An O atom (bonded to 4 In; 2.63 Å from the defect) at an O vacancy (charge +2; the missing O was bonded to 4 In; nearest metals In at 2.0 Å, In at 2.4 Å, In at 2.5 Å, In at 2.7 Å and In at 3.2 Å) in In2O3 in the amorphous phase was studied in r²SCAN (remark: not checked against measurements; a learned potential made the glass; includes a lasting rearrangement of the glass; without the cell's charged background, about 0.2 eV higher per unit of positive charge; with the core hole its sign may differ), where its initial-state contribution to the O 1s binding energy shift from the average over O atoms in the defect-free film equals 0.15 eV and its initial-state oxygen 1s core-electron binding energy minus that of the same atom without the defect equals 0.22 eV.

A Ga atom (with a share of the trapped electrons; neighbours O at 1.87, 1.87 and 1.93 Å; nearest metal In at 2.59 Å; 1.82 Å from the defect) at an O vacancy (charge 0; the missing O was bonded to 3 In and 1 Ga; nearest metals In at 1.5 Å, Ga at 1.8 Å, In at 2.6 Å, In at 2.7 Å and Ga at 3.2 Å) in amorphous InGaZnO4 of low density (5.53 g/cm³) was studied in HSE06 ΔSCF on r²SCAN geometries (remark: not checked against measurements; a learned potential made the glass; includes a lasting rearrangement of the glass), where its Ga 2p XPS binding energy shift vs. the mean over Ga atoms in the defect-free film equals -0.31 eV.

Within r²SCAN, a Zn atom (bonded to 4 O; 3.51 Å from the defect) at an O vacancy (charge +2; the missing O was bonded to 1 In, 1 Ga and 2 Zn; nearest metals Zn at 1.8 Å, In at 2.1 Å, Zn at 2.5 Å, Ga at 2.7 Å and Zn at 3.1 Å) in amorphous In-Ga-Zn-O (In:Ga:Zn = 2:1:3) (remark: such values missed their lab check; a learned potential made the glass; includes a lasting rearrangement of the glass) is found to have a QCC C_Q for Zn-67 of 31.0 MHz and an EFG asymmetry parameter η of 0.81.

A Ga atom (bonded to 4 O; to 5 O without the defect; 2.10 Å from the defect) at an O vacancy holding one H (charge +1; as H on metal; the missing O was bonded to 3 In and 1 Ga; nearest metals In at 2.1 Å, Ga at 2.1 Å, In at 2.4 Å, In at 2.6 Å and In at 3.3 Å) in amorphous ternary oxide containing indium and gallium in a mole ratio of 2 to 1 was studied in LAK on r²SCAN geometries (remark: such values missed their lab check; a learned potential made the glass), where its ⁷¹Ga quadrupolar coupling constant C_Q equals 22.4 MHz.

Within r²SCAN-D4/SMD//B3LYP-D4, the aqueous reaction HF + H16GeSi9 (SMILES [SiH2]1[SiH]2[SiH2][SiH]3[SiH2][SiH]1[SiH2][SiH]([SiH2]2)[GeH2]3) → H17FGeSi9 (SMILES [F][GeH2][SiH]1[SiH2][SiH]2[SiH2][SiH2][SiH2][SiH]([SiH2]2)[SiH2]1) (undissociated species, c = 1 mol/L, pure H2O as implicit solvent only) (remark: checked against only a few measurements; the continuum hydrates HF too weakly) is found to have a reaction Gibbs energy ΔrG at 25 °C of 15.9 kJ mol⁻¹.

Within rev-vdW-DF2//r²SCAN+rVV10, HfCl4 adsorbed on a full inhibitor layer of butylphosphonic acid (bound by BuPO3H2 + H* → PC4H10O3* + H2; 5.1 per nm²), less one molecule per cell, on H-terminated Si(100)-(2×1), one H per surface dimer atom (1.18 nm² supercell) (remark: not checked against measurements) is found to have a ΔE_ads for the molecularly adsorbed state (negative = stable) of -0.81 eV.

Within PBE0-D3(BJ)//ωB97X-D3(BJ), the gas-phase ion-pair dissociation e⁻ + RuF(CO)2 → Ru(CO)2⁺ + F⁻ + e⁻ (remark: not checked against measurements) is found to have a thermochemical threshold at 0 K of 9.01 eV.

Within r²SCAN ΔSCF on r²SCAN+rVV10 geometries, a C atom (bonded to 3 H and N; one of 2 alike) of intact adsorbed 1,3-dimethylimidazol-2-ylidene on Si0.5Ge0.5(100)-(2×1), with one H on each dimer atom (coverage 0.82 per nm²) (remark: one random arrangement of the alloy; at best metastable, as a reacted form is lower; a bond of the surface opens) is found to have a C 1s binding energy (referenced to the vacuum level of the adsorbate-free surface, calibrated to one measured line) of 291.67 eV.

Within r²SCAN, a complex of tin at the gallium position and a native oxygen interstitial in beta-Ga2O3 (charge state -1, O site with 3 Ga neighbours at 1.84–1.94 Å and Ga site with 6 O neighbours at 1.94–2.07 Å) is found to have a Bader atomic charge at a single O site (distance to defect centre: 5.4 Å) of -1.30 e and a Bader atomic charge at a single O site (distance to defect centre: 6.1 Å) of -1.30 e.

Niobium at the carbon position in 4H-SiC (space group P6_3mc) (polytype 4H, C k-site, q = +2, 1 unpaired e⁻, Nb relaxed off-site, carrier scattering excluded, N_def = 1E20/cm³, directional avg.) was studied in HSE06 (partly with r²SCAN force constants) + T-matrix and Boltzmann transport (remark: the same calculation in r2SCAN missed its lab check on dopants that give free carriers; the defect's scattering is probably a little low; leaves out scattering by the defect's spin or reorientation; from a small supercell, whose images affect the defect strongly), where its κph at 300 K for a 20 nm phonon-boundary scattering length equals 20.5 W m-1 K-1, its κph at 300 K for a 100 nm phonon-boundary scattering length equals 36.5 W m-1 K-1 and its κph at 300 K for a 1000 nm phonon-boundary scattering length equals 58.8 W m-1 K-1.

A hydroxyl's H at interstitial H (charge -1; with two electrons trapped on metals) in amorphous ternary oxide containing indium and gallium in a mole ratio of 1 to 1 was studied in HSE06 on r²SCAN geometries (remark: such values missed their lab check, which had only other elements; a learned potential made the glass; some sites may ionize in a larger cell; some sites aren't minima in HSE06; most sites include a lasting rearrangement of the glass; most sites are probably less stable than at charge +1), where its ²H C_Q magnitude (mean of the 3 sites on O bonded to 1 In and 1 Ga) equals 0.249 MHz and its ²H C_Q magnitude (mean of the 3 sites on O bonded to 1 In and 2 Ga) equals 0.215 MHz.

Within PBE0-D4//rev-vdW-DF2, solid Zn(tmeda)(C8H4F3O2S)2 (C8H4F3O2S has SMILES O=C(C=C([O-])C(F)(F)F)c1cccs1) (P21/c molecular crystal with 4 formula units in the primitive unit cell) (remark: the same calculation in rev-vdW-DF2 missed its lab check on differences between like compounds) is found to have a ΔE_sub (static, no vibrations) of 143.2 kJ mol⁻¹, a molar sublimation enthalpy Δ_subH_m(298 K) of 137.9 kJ mol⁻¹ and a D4 dispersion correction to the static sublimation energy of 137.5 kJ mol⁻¹.